{"formula": "Nd2SnS5", "sg": "Pbam", "observed": "density = 5.504 g/cm³ (orthorhombic, from X-ray cell)", "xc": "DFT-r2SCAN", "remark": "4f levels left out", "energy above the convex hull [meV per atom]": 0.0, "mass density [g/cm³]": 5.32, "formation energy with SOC [eV/atom]": -1.686}
{"formula": "tetragonal In5 La2 Mg1", "sg": "#139", "xc": "DFT-r2SCAN", "G-modulus [GPa]": 36.3, "Young's modulus E [GPa]": 88.7, "transverse contraction ratio": 0.22, "mass density [g/cm³]": 6.77, "bulk modulus B [GPa]": 53.3, "universal anisotropy index A^U": 0.09}
{"formula": "tetragonal In1 Mo1 Nb14", "sg": "#123", "xc": "DFT-r2SCAN", "imaginary part of the interband dielectric function at 3 eV": 18, "imaginary part of the interband dielectric function at 5 eV": 17}
{"formula": "rhombohedral Mn4 Nb1 Zr1", "sg": "#160", "xc": "DFT-r2SCAN", "V/N [Å³/atom]": 15.7}